First-principles data

crystal & space group & case & method & remark & result \\
\hline
ScAuTe2 & R-3m & - & SCAN+rVV10 & doubtful: it includes the strain energy of another functional's geometry & formation energy per atom -0.61 eV/atom \\
K7Au5Sb4O16 & P2 & - & SevenNet-0 (machine-learned potential) & - & formation energy per atom -1.21 eV/atom \\
RbLi2BrCl2 & Immm & +1.6% uniaxial strain along [010] & N12-SX & - & conduction-band effective mass 0.41 m_e \\
CdSnGePAs & P1 & - & LDA & - & bulk modulus K 63 GPa \\
TiPtGe & P4/nmm & - & HSE06 & - & density of states N(E) averaged over approximately E_F ± 0.2 eV 0.203 states/eV per atom \\
Ta2Ni3 & P4/nmm & - & SevenNet-l3i5 (machine-learned potential) & - & bulk modulus K 188 GPa \\
Al7P3As3Sb & Imm2 & - & r²SCAN & doubtful & directionally averaged hole effective mass (harmonic mean) 0.396 m_e \\
Ca2MgRhO6 & R-3 & on the lattice of Sr2MgRhO6 & v2-sregTM & - & net spin moment 0.29 Bohr magnetons per atom \\